Calculated properties

With LDA, we obtain for Ge(Fe) in L12 FeNi3 (Pm-3m) (1 in every 8 substituted) a density of states within about 0.4 eV of the Fermi level of 0.974 states/eV per atom, a spin polarisation near the Fermi level of -51.99 %, a net spin moment of the cell of 32.47 μB and a largest spin moment on one atom of 2.763 μB.
With GGA-PBEsol, we obtain for O(P) in NiLaP (P6_3/mmc) (1 in every 12 substituted) a density of states within about 0.4 eV of the Fermi level of 0.536 states/eV per atom.
With HSE, we obtain for Sb(As) (site 3 of 3) in CuAu3Ba2As4 (C222) (1 in every 12 substituted) a density of states within about 0.4 eV of the Fermi level of 0.304 states/eV per atom.
With r²SCAN+SOC, we obtain for BiInAu4Sb2 (I4/mmm) a density of states within about 0.4 eV of the Fermi level of 0.459 states/eV per atom.
With LDA, we obtain for La4GeTe3 (Cmmm) a density of states within about 0.4 eV of the Fermi level of 0.421 states/eV per atom.
With rev-vdW-DF2, we obtain for Pb substituting for Ag in Y4Ag (I4/m) (1 in 5) a density of states within about 0.4 eV of the Fermi level of 1.376 states/eV per atom.
With BEEF-vdW, we obtain for In6AuNiCoPd (Pm) a density of states within about 0.4 eV of the Fermi level of 0.393 states/eV per atom.
Calculations on Mg(Si) in ditantalum silicide (Ta2Si) (I4/mcm) (doped with 25% magnesium) with GGA-PBEsol yield a density of states within about 0.4 eV of the Fermi level of 0.626 states/eV per atom.
With LDA (VWN), we obtain for USiSe (I4/mmm) a density of states within about 0.4 eV of the Fermi level of 1.762 states/eV per atom, a spin polarisation near the Fermi level of 52.94 % and a largest spin moment on one atom of 1.364 μB.
Calculations on Ni2Zr2Si3 (P2_1/m) with r²SCAN yield a density of states within about 0.4 eV of the Fermi level of 0.432 states/eV per atom.
With r²SCAN+D4, we obtain for Au5Cu6Zn (Immm) a density of states within about 0.4 eV of the Fermi level of 0.279 states/eV per atom.
With WC, we obtain for L12 Rh3Ta a density of states within about 0.4 eV of the Fermi level of 0.598 states/eV per atom.
Calculations on PdNbGe (P-62m) with vdW-DF-C09 yield a density of states within about 0.4 eV of the Fermi level of 0.727 states/eV per atom.
Calculations on MoTiV2O8 (Cmm2) with r²SCAN yield a density of states within about 0.4 eV of the Fermi level of 0.337 states/eV per atom, a spin polarisation near the Fermi level of 94.08 % and a largest spin moment on one atom of 1.323 μB.
Calculations on Sb(Te) in ordered PtSe1.5Te0.5 (Pm) (1 in every 4 substituted) with LDA yield a density of states within about 0.4 eV of the Fermi level of 0.296 states/eV per atom.
Calculations on As(Se) (site 4 of 4) in PdPt5Se12 (C2/m) (1 in every 24 substituted) with r²SCAN+D3(BJ) yield a density of states within about 0.4 eV of the Fermi level of 0.178 states/eV per atom.